| Crystal | Symmetry | Theory | Barrier height for layer gliding [meV/Å^2] | Interlayer sliding barrier (at the harder gap if there are two) [meV/Å^2] |
|---|---|---|---|---|
| trigonal Ho₃N₂ | P3̄m1 | r2SCAN+D4 | 9.63 | 9.63 |
| tetragonal silicon(IV) sulfide | P4₂/nmc | r2SCAN+rVV10 | 3.97 | 3.97 |
| orthorhombic germanium disulphide | Pmc2₁ | r2SCAN+rVV10 | 0.61 | 0.61 |